Task: estimate the LAK + Landauer transport result for interstitial O at the asymmetric 53° grain boundary (12 -10 -2 3)/(-4 -6 10 13) in hcp Ru (MLFF-screened site, rank 30 out of 161 counting from the most stable, areal solute concentration 0.77 atoms/nm²) (remark: the same calculation in r2SCAN missed its lab check on pure metals' clean boundaries).
Answer: impurity-induced excess boundary resistance (resistance × area) 0.028 fΩ m², area-specific resistance 0.823 fΩ m², mean grain-boundary reflection probability for electrons from the (12 -10 -2 3) grain 53.1 %, mean grain-boundary reflection probability for electrons from the (-4 -6 10 13) grain 60.2 % and G/A (Landauer) 0.6885 ×10¹⁵ S/m²

Q: What does LAK + Landauer transport give for F in bcc Mo (at the Σ3 (110) twist GB) (interstitial, 1.19 solute atoms/nm²) (remark: the same calculation in r2SCAN missed its lab check on pure metals' clean boundaries; may not be converged)?
A: The impurity-induced excess boundary resistance (resistance × area) is 0.143 fΩ m², the area-specific resistance is 0.935 fΩ m², the mean electron reflectivity is 51.0 % and the G/A (Landauer) is 0.5453 ×10¹⁵ S/m².